| Formula | Symmetry | Theory | ΔE_mix vs. Imma TaO₂F and Imma NbO₂F [meV/atom] |
|---|---|---|---|
| orthorhombic ordered Ta₀.₇₅Nb₀.₂₅O₂F | Pmm2 | PBEsol | -0.833 |